crystal & system & functional & remark & result \\
\hline
rutile (titanium(IV) oxide) & substitutional cobalt on the titanium site, net spin 1 μB at charge 0 and 2 μB at charge -1, in a metastable form at charge -1 & HSE06 & the same atoms are lower as another defect; a lower electronic state was found; depends on the cell's size; such values missed their lab check & E(q = 0, R$_{eq}$ of q = -1) − E(q = 0, R$_{eq}$ of q = 0) 1.03 eV; Huang–Rhys factor in charge state 0, starting from the geometry of charge state -1 35; energy of the effective phonon mode at charge 0, 1D configuration coordinate for the 0/-1 transition 24 meV; E(q = -1, R$_{eq}$ of q = 0) − E(q = -1, R$_{eq}$ of q = -1) 1.17 eV; Huang–Rhys factor in charge state -1, starting from the geometry of charge state 0 37; energy of the effective phonon mode at charge -1, 1D configuration coordinate for the 0/-1 transition 27 meV \\
rhombohedral lanthanum aluminium oxide & vacancy on the lanthanum sublattice, net spin 4 μB at charge +1 and 3 μB at charge 0 & DD-r²SCAN & the spin is unsure; from an extrapolated curve; such values missed their lab check & E(q = +1, R$_{eq}$ of q = 0) − E(q = +1, R$_{eq}$ of q = +1) 1.11 eV; Huang–Rhys factor in charge state +1, starting from the geometry of charge state 0 33 \\
beta-trisilicon tetranitride & substitutional hafnium on the silicon site adjacent to substitutional carbon on the silicon site, net spin 0 μB at charge 0 and 1 μB at charge -1 & HISS & such values missed their lab check & E(q = 0, R$_{eq}$ of q = -1) − E(q = 0, R$_{eq}$ of q = 0) 1.09 eV; Huang–Rhys factor in charge state 0, starting from the geometry of charge state -1 18; energy of the effective phonon mode at charge 0, 1D configuration coordinate for the 0/-1 transition 54 meV; E(q = -1, R$_{eq}$ of q = 0) − E(q = -1, R$_{eq}$ of q = -1) 0.85 eV; Huang–Rhys factor in charge state -1, starting from the geometry of charge state 0 15; energy of the effective phonon mode at charge -1, 1D configuration coordinate for the 0/-1 transition 48 meV \\
α-gallium mononitride & hydrogen at an interstitial site adjacent to substitutional fluorine on the nitrogen site, net spin 0 μB at charge +3 and 1 μB at charge +2 & HISS & one charge is never the lowest (negative U); the pair isn't bound at some charges; from an extrapolated curve; such values missed their lab check & E(q = +2, R$_{eq}$ of q = +3) − E(q = +2, R$_{eq}$ of q = +2) 0.97 eV \\